Calculated properties

Crystal; Symmetry; Case; Method; Remark; Result
adsorbed S atom on amorphous Al2O3 (7.2 OH/nm²); -; coverage 0.90 per nm²; RPBE-D3//r²SCAN+rVV10; "not checked against measurements; one small patch, and a learned potential made the glass; the surface is metastable, as it has a lower form; at best metastable, as a reacted form is lower in r2SCAN+rVV10"; E_ads (negative for stable adsorption) -1.53 eV
2×1-reconstructed Si(100) slab with both atoms of every dimer singly F-terminated; -; "surface Si atom (bonded to 2 Si, and to O of the adsorbate; 1.4 Å below the adsorbate-free surface's top heavy atom) beside intact adsorbed MoO2Cl2, coverage 0.85 per nm²"; r²SCAN on r²SCAN+rVV10 geometries; a bond of the surface opens; "Bader atomic charge q(Si) in the electronic ground state 0.86 e; final-state Bader charge of Si, including the core-hole charge -0.07 e"
Ir(111) with adsorbed cyclo-CH(CH3)CH2CH2CH2CH2; -; -; rev-vdW-DF2; this method missed its lab check; "adsorption energy (negative values indicate binding) -0.79 eV; formation energy referenced to gas-phase CH4 and H2 3.21 eV"
amorphous HfO2 with 6.7×10¹⁴ OH/cm²; -; "reaction [C5H7O2]* + HfCp2Me2 → Me* + [C5H7O2]Hf(C5H5)2Me* (HfCp2Me2 = bis(cyclopentadienyl)dimethylhafnium) at a full inhibitor layer of acetylacetone (enol) (bound by Hacac + OH* → C5H7O2* + H2O; 3.3 per nm²), less one molecule per cell,, 1.19 nm² cell, gas at 10 Pa"; transition-state theory on ωB97M-V//r²SCAN+rVV10; "not checked against measurements; a product has no bond to the surface, and might desorb; an unconfirmed saddle; one patch of a glass that a learned potential made; the product can fall back, so it assumes a further step that takes 1 s; with estimated vibrations"; "log10(r_net / s⁻¹) per site at 150 °C, competing reactions neglected -15.6; log10(r_net / s⁻¹) per site at 250 °C, competing reactions neglected -15.7; log10(r_net / s⁻¹) per site at 350 °C, competing reactions neglected -15.7"
the reaction Ru(Me-amd)2(CO)2(g) → Ru(s) + 1/2 C2H4(g) + 4 HCN(g) + 2 CO(g) + 3 CH4(g); -; Me-amd: N,N'-dimethylacetamidinate; ωB97M(2) with measured sublimation enthalpies; the same calculation in ωB97M-V missed its lab check; reaction enthalpy ΔH at T = 298 K 4.26 eV
a-Si3N4 with 4.3 NH2/nm² and 4.3 NH/nm²; -; "etch step (*N)2SiF2 + HCl(g) → (*N)SiClF2 + *NH (HCl breaking the Si-N back bond; once the site has reacted with 1 HF; the site also has a dative bond to *NH), at the Si that starts bonded to F at 1.64, F at 1.68, N at 1.86, N at 1.96 and N at 1.97 Å, whose 1.86 Å bond breaks, 1.16 nm² cell"; r²SCAN+rVV10; "its edge-sharing tetrahedra may be unusually reactive; one patch of a glass that a learned potential made; one site of one small amorphous model; other bonds change too; the surface is metastable, as it has a lower form"; shift in the cell's outward dipole moment in the adsorbed-product state, referenced to the surface before the step 0.15 e Å
amorphous SiO2 of ordinary density, built by bond switching; -; reaction Si-O + HF → Si-F + H-O of one molecule with one Si-O bond, at the bond with the lowest transition state found; r²SCAN+rVV10; "barely checked against measurements; the glass is a bond-switching model; probably about 0.2 eV too low, to judge by coupled cluster on molecules; the attacked bond doesn't fully break"; activation energy relative to the molecule's lowest-energy state next to the bond 0.62 eV
tetragonal BaTiO3(001) film (space group P4mm) between two short-circuited IrO2-terminated SrIrO3(001) electrodes; -; 17 cation planes thick, ending in BaO, cubic perovskite SrIrO3 strained to fit the film, abrupt single-domain model; PBEsol with a finer k-mesh on r²SCAN+rVV10 geometries; "the same calculation in HSE06 missed its lab check; a band edge is near the Fermi level in r2SCAN+rVV10, so carriers may spill into the film"; "electron barrier height for polarization directed away from the interface 0.68 eV; n-type SBH (polarization into the interface) -0.03 eV; hole SBH at the interface on the tail side of the polarization vector 1.12 eV; hole Schottky barrier height with polarization pointing toward the interface 1.83 eV"
HI on the bare (101) surface of anatase TiO2; -; coverage 0.86 per nm², intact; r²SCAN+rVV10; at best metastable, as a reacted form is lower in r2SCAN+rVV10; "net QTAIM charge of the adsorbate 0.04 e; adsorption-induced vacuum level shift -0.03 eV"
YAG (Y3Al5O12); Ia-3d; La on Al's site, on the 16a site with 6 O neighbours at a mean 1.92 Å; r²SCAN; may be far off, from a poor partition; Bader charge on La for defect charge state q = 0 2.08 e
dissociative electron ionisation of an isolated AsHBr molecule into AsBr⁺, atomic hydrogen and 2 outgoing electrons; -; -; CCSD(T)//ωB97X-D3(BJ); not checked against measurements; thermochemical threshold at 0 K 11.47 eV
Al3Sc; Pm-3m, No. 221; Si-for-Al substitution (SiAl); r²SCAN; not checked against measurements; dissolution energy of Si with elemental bulk Si and Al as reference states 0.41 eV
amorphous InGaZnO4; -; "O atom (bonded to 1 Ga and 2 Zn; 2.48 Å from the defect) at an O vacancy (charge +2; the missing O was bonded to 3 In and 1 Zn; nearest metals Zn at 1.7 Å, In at 2.2 Å, In at 2.3 Å, Ga at 3.1 Å and Ga at 3.3 Å)"; r²SCAN; "not checked against measurements; a learned potential made the glass; includes a lasting rearrangement of the glass; without the cell's charged background, about 0.2 eV higher per unit of positive charge; with the core hole its sign may differ"; "initial-state O 1s core-level binding energy shift relative to the O average in the defect-free film 0.47 eV; initial-state O 1s core-level binding energy shift relative to the same atom in the defect-free structure 0.10 eV"
B4 ZnO; -; Hf_i diffusion, path: the lowest for long-range travel within one plane, charge +4; HSE06; not checked against measurements; "migration barrier 2.05 eV; migration volume (positive if pressure raises the barrier) 1.1 Å^3; dE_m/dε for in-plane biaxial strain, (001) plane (ε > 0 in tension) 77 meV/%; min. dE_m/dε over orientations (uniaxial stress ∥ [100], tensile ε > 0) -2 meV/%; upper limit over orientations of the slope of hopping barrier versus tensile strain, uniaxial loading along [100] 36 meV/%"
an O vacancy in amorphous In-Ga-Zn oxide (In:Ga:Zn = 2:1:1); -; mean over O sites bonded to 2 In + 1 Ga + 1 Zn; r²SCAN; "a learned potential made the glass; not checked against measurements"; ΔE relative to the O-site average, q = +2 0.05 eV
monoclinic (P21/c) HfO2 with Y on 12.5% of the cation sites, Ge on 6.25% of the cation sites and compensating vacancies on 3.12% of the O sites; -; stress-free, one quasi-random Hf26Y4Ge2O62 cell; LDA; not checked against measurements; "pseudocubic short-axis length 5.100 angstrom; median of the three pseudocubic lattice parameters 5.139 angstrom; longest edge of the pseudocubic cell 5.216 angstrom"